Calculations on TiSrGe (#129) with PBEsol yield a lowest optical phonon frequency at Γ (imaginary shown as negative) of 82.96 cm^-1.